Simulation summary

Compound & Space group & Case & Functional & Result & observed \\
\hline
nickel (Ni) & - & shear strain of +2.25% between the [110] and [001] directions & LDA & density of states within about 0.2 eV of the Fermi level 1.621 states/eV per atom; mean Fermi velocity 2.884 10⁵ m/s; spin polarisation near the Fermi level -78.06 %; largest spin moment on one atom 0.616 μB; energy relative to the unstrained cell 2.605 meV/atom; shear stress 3.630 GPa & unstrained Ni (fcc, Fm-3m): ordered moment 0.6 μB (for Ni, 0 K, neutron diffraction) \\
B3SbP4 & P-4m2 & - & GGA-PBEsol & density of states within about 0.2 eV of the Fermi level 0.195 states/eV per atom & - \\